DFT results

Within PBEsol, tetragonal Al3 Cu1 Ni1 Pt1 in P4mm, No. 99 is found to have a volume of 13.0 Å³/atom.
orthorhombic MgSiN2 in Pna21 was studied in r2SCAN, where its longest distance from N to its first shell of neighbours equals 1.758 Å.